Computed values

## reaction Mo(PhEt)* + O* → Mo(cyclo[C(CHCH3)CHCHCHCHCH])* + OH* on Mo(110), PhEt: ethylbenzene
r2SCAN+rVV10//rev-vdW-DF2 results
remark: this method puts whole depositions too far uphill
reaction energy (each species adsorbed separately): 0.50 eV

## bare Ru(0001), reaction Ru(EtCp)(dmpd) → C14H19Ru* + H* (by C-H scission; Ru(EtCp)(dmpd) = (2,4-dimethylpentadienyl)(ethylcyclopentadienyl)ruthenium) at a full inhibitor layer of butanethiol (bound by BuSH → C4H9S* + ½ H2; 5.7 per nm²), less one molecule per cell,, 1.57 nm² cell
optB88-vdW//r2SCAN+rVV10 results
remark: not checked against measurements
reaction energy (from the separated reactants to the adsorbed products): 1.57 eV